Computed values

r2SCAN with HSE06 band edges run on α-CaF2, Br(F) defect, chemical potentials referenced to the elemental phases (remark: not checked against measurements) finished: formation energy for E_F in the middle of the band gap = 5.27 eV, favoured charge state with the Fermi energy at the middle of the band gap = 0.00 e
r2SCAN-D4//ωB97X-D3(BJ) run on the product complex of the gas-phase ligand exchange Rh(hfac)(CO)2 + AlCl3 → RhCl(CO)2 + Al(hfac)Cl2, singlet; hfac: hexafluoroacetylacetonate (remark: not checked against measurements) finished: ΔH(298 K) relative to separated reactants = -150.6 kJ mol⁻¹
harmonic transition-state theory on RPBE//rev-vdW-DF2 run on surface step AlH(N(CH3)2)* → H* + Al(N(CH3)2)* on Al-terminated NiAl (100) finished: log10(k_1/s⁻¹), forward step, T = 200 °C = 10.3, log10(k_1/s⁻¹), forward step, T = 300 °C = 10.9, log10(k_1/s⁻¹), forward step, T = 400 °C = 11.3, log10 of the reverse reaction rate per site in s⁻¹ at unit coverages and 300 °C = 8.9
HSE run on AlN, Sc(Al)–Va(Al), charge 0, spin 3/2, about Cs symmetry, nucleus: Sc with 4 N at 2.00 to 2.11 Å, part of the defect, 4.44 Å from the atom with the most spin finished: local spin population from Voronoi analysis = -0.007 electrons, s-projected spin magnetization within the atom's PAW sphere = -0.001 electrons, integrated d spin density inside the atomic PAW sphere = -0.006 electrons
rev-vdW-DF2//r2SCAN+rVV10 run on β-Si3N4(0001) with 6.0 NH2 and 6.0 NH per nm², reaction Al-N-H* + BCl3 → Al-N-BCl2* + HCl (next cycle's ligand exchange; following N-H* + AlMe3 → N-AlMe2* + CH4 and then N-AlMe2* + NH3 → N-AlMe(NH2)* + CH4 and then N-AlMe(NH2)* + NH3 → N-Al(NH2)2* + CH4; the grafted Al is bonded to one N and two NH2 of the surface), 1.50 nm² cell (remark: r2SCAN+rVV10 missed its lab check on barriers) finished: activation energy from the adsorbed state = 0.73 eV, transition-state energy relative to the separated reactants = -1.28 eV, reverse activation energy relative to the adsorbed products = 0.04 eV, overall E_a (max. rise from any state to a later state, incl. desorption) = 1.21 eV
rev-vdW-DF2//r2SCAN+rVV10 run on HNMe2 adsorbed on fluorinated rutile GeO2(110), with 5.6 terminal F and 5.6 bridging F per nm², intact molecule, surface coverage 0.93 nm^-2 (remark: not checked against measurements; the gap nearly closes, so it's sensitive to the cell and method; depends on the slab's thickness) finished: adsorption energy E_ads (negative = exothermic) = -0.83 eV
ωB97X-D3(BJ) run on insertion RhCl(CO)2(g) + SiHCl(g) → Rh(SiHCl2)(CO)2(g) (remark: an atom bridges the metal and another atom in the product) finished: partial charge on the product's rhodium atom (Hirshfeld scheme) = 0.06 e, partial charge on the product's silicon atom (Hirshfeld scheme) = 0.20 e
PBE0-D3(BJ)//ωB97X-D3(BJ) run on gas-phase reaction SiBr4 + CH3CH2OH → SiBr3OCH2CH3 + HBr finished: enthalpy of reaction at 298 K = -29.6 kJ mol⁻¹
ωB97M-V//ωB97X-D3(BJ) run on gas-phase ion-pair formation e⁻ + Ti(CH2Ph)Cl3 → Ti(CH2Ph)Cl2⁺ (rearranged) + Cl⁻ + e⁻ (remark: not checked against measurements) finished: E_th (thermochemical, 0 K) = 6.97 eV
LAK on r2SCAN geometries run on amorphous Ga-Zn oxide (Ga:Zn = 5:1), O atom (of a hydroxyl; neighbours Ga at 1.87 Å (which has 4 O), Zn at 2.01 Å (4 O), Zn at 2.19 Å (5 O); H at 1.027 Å; 1.03 Å from the defect) at interstitial H (charge -1; as a hydroxyl; nearest metals Ga at 2.4 Å, Zn at 2.5 Å, Zn at 2.5 Å, Ga at 2.6 Å and Ga at 2.7 Å) (remark: such values missed their lab check; a learned potential made the glass; metals trap two of the electrons; includes a lasting rearrangement of the glass) finished: ¹⁷O quadrupole coupling C_Q (eQV_zz/h) = -3.53 MHz, EFG asymmetry parameter η = 0.43
PBEsol ΔSCF on r2SCAN+rVV10 geometries run on amorphous HfO2 with 6.7 F atoms/nm², surface O atom (bonded to O and 3 Hf; 4.7 Å below the adsorbate-free surface's top heavy atom; one of 2 alike) beside reacted ClF3 (split into ClF2 (on Hf) and F (on Hf)), surface coverage 0.84 nm⁻² (remark: its lab check passed, but had no case like this; one small patch, and a learned potential made the glass; the surface is metastable, as it has a lower form; other products may be lower; less sure, as electrons probably drifted into a level that the hole pulls down) finished: O 1s core-level binding energy (CLBE, from the surface's pre-adsorption vacuum level, aligned to one measured peak) = 538.15 eV, binding energy offset of the oxygen 1s photoemission peak from the substrate's own peak = 2.37 eV
r2SCAN on HSE06 geometries run on hafnon (HfSiO4), F(O)–H(i), charge -1, spin 1/2, about C1 symmetry, nucleus: Si with 4 O at 1.62 to 1.63 Å, 2.98 Å from the atom with the most spin (remark: this charge is never the stable one) finished: local spin population from Voronoi analysis = 0.003 electrons